Calculated properties

MACE-MPA-0 (machine-learned potential) predicts that a neutral vacant Zn site (next to 3 Si) in ordered CaZnSi0.5Ge0.5 (space group P-6m2) (pure-element reservoirs, 24-atom supercell) has a defect formation energy of 1.5 eV. DFT-r2SCAN predicts that MgIrP (space group Pnma) has a calculated band gap of 0.0 eV. In experiments on undoped YVO4 (I41/amd), the band gap is 3.7 eV (host lattice of activated phosphor). DFT-HSE06 gives Y-site Ta in yttrium vanadate (space group I41/amd) (1/6 substitution) a calculated widest gap near the Fermi level of 2.729 eV, a calculated gap between filled and empty levels of 0.688 eV, a net spin moment of the cell of 2 μB and a largest spin moment on one atom of 0.899 μB. SG4 gives Au2Sn3 (space group P63/mmc) a density of states within about 0.2 eV of the Fermi level of 0.437 states/eV per atom. DFT-PBEsol predicts that a (001)-oriented surface of MnNi2 (space group I41/amd) (10.8 Å slab) has a surface energy of 2.4 J/m2. DFT-r2SCAN gives Li3Al2GaO6 (space group C2/m) a mean electron mass of 0.53 m_e. SG4 predicts that Zn-site Au in TiCu4ZnAl2 (space group P4/mmm) (1/4 substitution) has a density of states within about 0.4 eV of the Fermi level of 0.427 states/eV per atom. r2SCAN+D3(BJ) gives a two-dimensional (2D) nanosheet of Sb2STe2 (space group Pm) (thickness of 2 layers) a calculated smallest direct gap of 0.601 eV. DFT-PBEsol predicts that Ca9In4 (space group I4/m) has a density of states within about 0.4 eV of the Fermi level of 0.838 states/eV per atom, a shear modulus (Hill average) of 11.77 GPa, a Young's modulus (Hill average) of 31.12 GPa, an elastic constant C11 of 39.03 GPa, an elastic constant C12 of 25.65 GPa and an elastic constant C13 of 18.98 GPa. DFT-PBEsol predicts that a neutral vacant Sb site in SrAuSbSe3 (space group P21/m) (simulation box of 24 atoms) has a density of states within about 0.4 eV of the Fermi level of 0.351 states/eV per atom. optB86b-vdW predicts that neutral Ru on the Al site in MgNbRuAl (space group F-43m) (pure-element reservoirs, 32-atom supercell) (remark: doubtful: it includes the strain energy of another functional's geometry) has a defect formation energy of 3.4 eV. DFT-r2SCAN gives Bi-site Sn in FeBi2HfO6 (space group P21/c) (1/8 substitution) a lattice constant a of 5.661 Å, a lattice constant b of 5.833 Å, a lattice constant c of 9.785 Å, a mean distance from the doped site to its 3 nearest neighbours of 2.225 Å and a change in volume per atom of 0.704 %.